Calculated properties

1. Nb2Br8Cl [No. 2]: r2SCAN+rVV10 shifted to the HSE06 gap calculated onset energy in excess of the band gap Eg 0.04 eV, photon energy at which the direct absorption coefficient reaches 10 μm⁻¹ 0.72 eV, direct-transition absorption coefficient α(589 nm) 0.034 per μm, η_max of an ideal 0.5 μm thick solar cell (direct transitions only) 16.0 %
2. Cs3BiF7 [No. 8]: r2SCAN shifted to the HSE06 gap calculated onset energy in excess of the band gap Eg 0.10 eV, photon energy at which the direct absorption coefficient reaches 10 μm⁻¹ 1.49 eV, η_max of an ideal 0.5 μm thick solar cell (direct transitions only) 3.6 %
3. SrBiCuS3 [No. 63]: r2SCAN shifted to the HSE06 gap + SOC calculated onset energy in excess of the band gap Eg 0.30 eV, η_max of an ideal 0.5 μm thick solar cell (direct transitions only) 22.3 %
4. Dy3FeGaS7 [No. 173]: r2SCAN shifted to the HSE06 gap (remark: 4f levels left out) calculated onset energy in excess of the band gap Eg 0.37 eV, photon energy at which the direct absorption coefficient reaches 10 μm⁻¹ 3.59 eV, direct-transition absorption coefficient α(589 nm) 0.00 per μm, η_max of an ideal 0.5 μm thick solar cell (direct transitions only) 3.8 %
5. Li3PuCl8 [No. 166]: r2SCAN+rVV10 shifted to the HSE06 gap calculated onset energy in excess of the band gap Eg 0.02 eV, photon energy at which the direct absorption coefficient reaches 10 μm⁻¹ 1.42 eV, direct-transition absorption coefficient α(589 nm) 5.1 per μm, η_max of an ideal 0.5 μm thick solar cell (direct transitions only) 28.6 %
6. NaV4O10 [No. 2]: r2SCAN+U shifted to the HSE06 gap calculated onset energy in excess of the band gap Eg 0.06 eV, photon energy at which the direct absorption coefficient reaches 10 μm⁻¹ 1.90 eV, direct-transition absorption coefficient α(589 nm) 3.2 per μm, η_max of an ideal 0.5 μm thick solar cell (direct transitions only) 17.0 %
7. Cs2PdBr2F4 [I4/mmm]: r2SCAN+rVV10 shifted to the HSE06 gap calculated onset energy in excess of the band gap Eg 0.34 eV, direct-transition absorption coefficient α(589 nm) 15 per μm
8. CsAg2HfF8 [No. 12]: r2SCAN shifted to the HSE06 gap calculated onset energy in excess of the band gap Eg 0.02 eV, η_max of an ideal 0.5 μm thick solar cell (direct transitions only) 11.8 %
9. Fe2PaWO8 [No. 119]: r2SCAN+U shifted to the HSE06 gap calculated onset energy in excess of the band gap Eg 0.54 eV, direct-transition absorption coefficient α(589 nm) 3.7 per μm, η_max of an ideal 0.5 μm thick solar cell (direct transitions only) 14.9 %
10. Ce2SnAt2 [No. 166]: r2SCAN+rVV10 shifted to the HSE06 gap calculated onset energy in excess of the band gap Eg 0.07 eV, η_max of an ideal 0.5 μm thick solar cell (direct transitions only) 14.4 %
11. Rb3Tl3PuBr8 [No. 166]: r2SCAN+rVV10 shifted to the HSE06 gap calculated onset energy in excess of the band gap Eg 0.12 eV, photon energy at which the direct absorption coefficient reaches 10 μm⁻¹ 5.32 eV, direct-transition absorption coefficient α(589 nm) 2.4 per μm, η_max of an ideal 0.5 μm thick solar cell (direct transitions only) 27.7 %
12. Rb2RuF8 [No. 12]: r2SCAN shifted to the HSE06 gap calculated onset energy in excess of the band gap Eg 0.24 eV, η_max of an ideal 0.5 μm thick solar cell (direct transitions only) 0.5 %
13. KCuVCl5 [No. 15]: r2SCAN+U shifted to the HSE06 gap calculated onset energy in excess of the band gap Eg 0.02 eV, photon energy at which the direct absorption coefficient reaches 10 μm⁻¹ 1.84 eV, direct-transition absorption coefficient α(589 nm) 40 per μm, η_max of an ideal 0.5 μm thick solar cell (direct transitions only) 26.4 %
14. Sr5NbN4F2 [Amm2]: r2SCAN shifted to the HSE06 gap calculated onset energy in excess of the band gap Eg 0.37 eV, photon energy at which the direct absorption coefficient reaches 10 μm⁻¹ 1.51 eV, direct-transition absorption coefficient α(589 nm) 6.7 per μm, η_max of an ideal 0.5 μm thick solar cell (direct transitions only) 21.5 %
15. CrV2O6 [No. 2]: r2SCAN+U shifted to the HSE06 gap calculated onset energy in excess of the band gap Eg 0.02 eV, η_max of an ideal 0.5 μm thick solar cell (direct transitions only) 10.6 %
16. K3Y2USe6 [C2/m]: r2SCAN+rVV10 shifted to the HSE06 gap calculated onset energy in excess of the band gap Eg 0.05 eV, photon energy at which the direct absorption coefficient reaches 10 μm⁻¹ 4.03 eV, direct-transition absorption coefficient α(589 nm) 2.9 per μm, η_max of an ideal 0.5 μm thick solar cell (direct transitions only) 29.0 %